At the r²SCAN level, an In atom (neighbours O at 2.06, 2.07, 2.09, 2.21 and 2.31 Å; nearest metal Zn at 2.92 Å; 5.73 Å from the defect) at an O vacancy holding one H (charge 0; as H on metal; the missing O was bonded to 1 In, 1 Ga and 1 Zn; nearest metals Ga at 1.8 Å, Zn at 1.9 Å, In at 2.7 Å, Zn at 3.0 Å and Zn at 3.3 Å) in a-In–Ga–Zn–O with cation ratio In:Ga:Zn = 2:1:2 (remark: not checked against measurements; a learned potential made the glass; it may ionize in a larger cell; this method's Ga and In couplings were 30 to 70% too small in two measured radicals; the isotropic part lacks core polarization; this form is never the stable one in HSE06) shows an isotropic hyperfine parameter a for In-115 of 140 MHz, a weakest principal hyperfine coupling to the indium-115 nucleus of 136 MHz, a second-strongest principal hyperfine coupling to the indium-115 nucleus of 137 MHz and a principal hyperfine parameter Aii of ¹¹⁵In (largest in magnitude) of 146 MHz.
At the ωB97M-V//ωB97X-D3(BJ) level, F⁻ production by DEA to gas-phase CFBr₃ with CBr₃ as the neutral fragment (remark: not checked against measurements) shows a reaction threshold energy from thermochemistry at 0 K of 1.15 eV.
According to PBEsol on r2SCAN geometries, vacancy-mediated migration of tungsten in titanium silicon carbide (Ti₃SiC₂) in P6₃/mmc (substituting for Si, as a complex with a vacant Si site) (remark: the same calculation in r2SCAN missed its lab check; diffusion in real samples may be far faster) has an Ea for diffusion, equilibrium cv, vs. bulk Si of 3.45 eV.
At the r²SCAN level, the H-decorated O vacancy close to the interface of HfO₂ on Si(001) (0.3 Å into the amorphous HfO2 from interface 1, the upper (001) face of Si against HfO2) (remark: one site in one model; the defect moves or rebonds away from this site; a nearby site is lower; the passivant doesn't stay bonded at the defect; includes a wider rearrangement of the stack; not checked against measurements) shows a binding energy (positive if bound) relative to interstitial H 6.9 Å into the amorphous HfO2 (Fermi level at the VBM of Si) of 1.55 eV and a binding energy (positive if bound) relative to interstitial H 6.9 Å into the amorphous HfO2 (Fermi level at mid-gap of Si) of 0.80 eV.
At the HISS level, the boron interstitial in monoclinic hafnium oxide in P2₁/c (N↑ − N↓ equivalent to 0 μB at q = +1 and 1 μB at q = 0) (remark: one charge is never the lowest (negative U); the host also self-traps holes; such values missed their lab check) shows an emission FWHM at 0 K for hole capture in charge state 0 of 0.66 eV.
According to ωB97M-V without VV10//ωB97X-D3(BJ), gaseous ReOBr (name: bromooxorhenium) (remark: not checked against measurements) has an α_iso (static, electronic) of 10.3 Å³.
At the LAK on r2SCAN geometries level, an In atom (bonded to 6 O at 2.09 to 2.29 Å) in amorphous InGaZnO₄ (a-InGaZnO₄) (defect-free quenched configuration #2) (remark: such values missed their lab check, which had only other elements; a learned potential made the glass) shows a ¹¹⁵In quadrupole coupling C_Q (eQV_zz/h) of 182 MHz.
At the transition-state theory on r2SCAN+rVV10 level, the reaction C2F3O2* → CF3* + CO2 at a full inhibitor layer of CF3COOH (bound by CF3COOH → C2O2F3* + ½ H2; 6.3 per nm²) on clean ruthenium (0001) surface (1.57 nm² supercell) (remark: this method missed its lab check on layers' densities and losses; faster ways of decomposing weren't searched; other bonds change too; the loss may only thin the layer; with estimated vibrations) shows a log₁₀ of the net reaction rate per surface site (s⁻¹) at 150 °C, side reactions ignored of -10.8, a log₁₀ of the net reaction rate per surface site (s⁻¹) at 250 °C, side reactions ignored of -6.3, a log₁₀ of the net reaction rate per surface site (s⁻¹) at 350 °C, side reactions ignored of -3.1 and a log₁₀ of the net reaction rate per surface site (s⁻¹) at 450 °C, side reactions ignored of -0.9.
According to HSE, interstitial H next to interstitial N in 4H-SiC in P63mc (4H polytype, charge +1, spin 1/2, about Cs symmetry, nucleus: Si with 4 C at 1.84 to 1.88 Å, 2.65 Å from the atom with the most spin, mean of 2 alike) (remark: the isotropic part lacks core polarization) has a Fermi-contact hyperfine coupling a for silicon-29 of -44.2 MHz and a ²⁹Si anisotropic HFCC A_aniso (A∥ = A_iso + 2A_aniso) of -13.1 MHz.
At the RPBE level, regular network Ga-O bond near the interface of a-InGa₃Zn₂O₈ with an a-HfO₂ overlayer (1.6 Å into the amorphous InGa3Zn2O8 from interface 2, total charge 0, reaction: among the atoms of Ga-O + H2, a step that breaks Ga-O, In-O, In-O, Hf-O, Hf-H and H-H and forms In-H, O-Hf and O-H) (remark: one path at one site in one model; a more direct path may be much lower; not checked against measurements) shows a TS energy referenced to the separated reactants, neutral site and gas-phase H₂ of 2.69 eV.
According to HSE06 ΔSCF on r2SCAN geometries, a Zn atom (with a share of the trapped electrons; neighbours O at 1.99, 2.08 and 2.16 Å; nearest metal Ga at 2.52 Å; 1.64 Å from the defect) at an O vacancy (charge 0; the missing O was bonded to 1 In, 1 Ga and 1 Zn; nearest metals Ga at 1.4 Å, Zn at 1.6 Å, In at 2.4 Å, Ga at 3.1 Å and In at 3.4 Å) in a-In–Ga–Zn–O with cation ratio In:Ga:Zn = 1:3:2 (remark: not checked against measurements; a learned potential made the glass) has a Zn 2p core-level shift (CLS) from the mean Zn binding energy in the pristine film of -0.17 eV.
According to RPBE on rescaled rev-vdW-DF2 geometries, Sn in place of one Ni atom 0.5 Å below the Ni/Si-terminated NiSi(111) surface (axes b < a < c) (remark: the same calculation in rev-vdW-DF2 missed its lab check on pure metals; a host atom moved far off its site) has a substitution energy (Sn taken from solid α-Sn, Ni returned to ferromagnetic solid Ni) of 0.70 eV.
According to r2SCAN+rVV10, diamond(100) slab with H surface coverage of 2.0 atoms per square nanometre, built from the bare (2×1) surface with symmetric dimers (1.01 nm² surface cell) (remark: from a provisional projection; r2SCAN+rVV10's magnetism here may be an artefact) has a bond-averaged H-C ICOHP for added H atoms with C coordination number 1 of -8.34 eV and a mean H-C bond order (ICOBI) for added H bonded to 1 C of 0.91.
According to RPBE//rev-vdW-DF2, CH₂NCCH adsorbed on CoAl(110) exposing both Al and Co atoms (remark: the same calculation in rev-vdW-DF2 missed its lab check on binding energies) has a free energy of adsorption with harmonic vibrational contributions at 200 °C and 10 Pa of -0.78 eV, a free energy of adsorption with harmonic vibrational contributions at 300 °C and 10 Pa of -0.48 eV and a free energy of adsorption with harmonic vibrational contributions at 400 °C and 10 Pa of -0.18 eV.
At the r2SCAN+rVV10 level, tricarbonyl(trimethylenemethane)ruthenium adsorbed on a full inhibitor layer of butanethiol (bound by BuSH → C4H9S* + ½ H2; 6.1 per nm²), less one molecule per cell, on bare Cu(111) (1.48 nm² cell) (remark: not checked against measurements) shows an adsorption energy for molecular (undissociated) adsorption, negative if favourable of -0.56 eV.
At the PW6B95-D3(BJ)//ωB97X-D3(BJ) level, the association complex formed by TaF₅ and AlH(CH₃)₂ in the gas phase before they exchange ligands to yield TaHF₄ and Al(CH₃)₂F (spin singlet) (remark: not checked against measurements) shows a ΔH(298 K) relative to separated reactants of -107.0 kJ mol⁻¹.
According to a collision-limit estimate on CCSD(T)//PBE0-D3(BJ), the gas-phase reaction SiCl3(OSiH3) → SiCl2(OSiH3) + Cl (remark: not checked against measurements) has a maximum possible log10 k∞ at 200 °C, k∞ in s⁻¹ of -33.8, a maximum possible log10 k∞ at 300 °C, k∞ in s⁻¹ of -24.8 and a maximum possible log10 k∞ at 400 °C, k∞ in s⁻¹ of -18.6.
At the rev-vdW-DF2 level, AlMe2(OiPr) adsorbed on bare Rh(111) (coverage 1.01 per nm², reacted: split into AlC4H10O (on Rh) and CH3 (on Rh), 1 Al-C bond opened) (remark: the same calculation in r2SCAN+rVV10 missed its lab check; counts from the monomer, though the vapour can be largely dimers; other products may be lower) shows an energy of reactive adsorption from the gas phase, negative for exothermic adsorption of -2.47 eV.
At the r2SCAN-D4//ωB97X-D3(BJ) level, the gas-phase ion-pair formation e⁻ + GaCl2(dmae) → GaCl2⁻ + dmae⁺ (rearranged) + e⁻ (dmae: 2-dimethylaminoethoxo) (remark: not checked against measurements) shows a reaction threshold energy from thermochemistry at 0 K of 6.66 eV.
According to r2SCAN+rVV10, the reaction SiH3Cl(g) → SiH2Cl* + H* (dissociative adsorption) at two top atoms that surface each other across a trough (bare Si and bare Si) on otherwise H-covered Si(110) (1.25 nm² cell) has a d(Si–Si) at the TS (bond formed) of 3.00 Å, a transition-state interatomic distance of the H–Si bond made in the reaction of 2.19 Å, a transition-state interatomic distance of the Si–H bond broken in the reaction of 1.56 Å and a lower bound on ν_imag at the transition state of 412 cm^-1.
At the rev-vdW-DF2 on r2SCAN+rVV10 geometries level, isolated Pd atom on substrate-free 1H-MoSe₂ single layer with a through-thickness Se divacancy, one Se atom missing from each face at the same lateral site (remark: the same calculation in r2SCAN+rVV10 missed its lab check) shows a −ΔE_ads at the most stable site, relative to the free atom of 3.94 eV, a saddle-point energy for passing through, measured from the free-atom limit of -1.44 eV, a ΔE_min (ref. adatom on pristine sheet) of -1.77 eV and an energy at the through-sheet saddle point with respect to an adatom on the defect-free sheet of 0.73 eV.
According to binary-encounter-Bethe (BEB) theory on Hartree-Fock orbitals with an ωB97M-V threshold, gaseous AlCl(NH3) (name: amminechloroaluminium) (remark: not checked against measurements) has a σ_ion (total, electron impact, 50 eV) of 10.0 Å², a σ_ion (total, electron impact, 70 eV) of 10.1 Å², a σ_ion (total, electron impact, 100 eV) of 9.37 Å², a σ_ion (total, electron impact, 200 eV) of 7.01 Å², a σ_ion (total, electron impact, 500 eV) of 3.95 Å² and a σ_ion (total, electron impact, 1000 eV) of 2.35 Å².
At the ωB97M-V//ωB97X-D3(BJ) level, cleavage of the SiBr–F bond in gas-phase SiFBr (remark: not checked against measurements) shows a bond strength (BDE, 0 K) of 6.34 eV.
At the r²SCAN level, an O atom (bonded to 3 Zn at 1.90 to 1.94 Å) in a-In–Ga–Zn–O with cation ratio In:Ga:Zn = 1:1:2 (defect-free quenched configuration #2) (remark: such values missed their lab check; a learned potential made the glass) shows a ¹⁷O quadrupole coupling constant (C_Q) of 3.85 MHz and an EFG asymmetry parameter η of 0.40.